First-principles data

1. AgCu2SiF8 [P-1]: DFT-r2SCAN elastic constant C24 15.7 GPa, elastic constant C25 2.8 GPa, elastic constant C26 -2.0 GPa, elastic constant C34 13.8 GPa, elastic constant C35 -3.8 GPa, elastic constant C36 -7.3 GPa
2. C9H7Mo2N7O6 [#2]: r2SCAN+rVV10 elastic constant C45 5.0 GPa, elastic constant C46 -1.7 GPa, elastic constant C56 3.8 GPa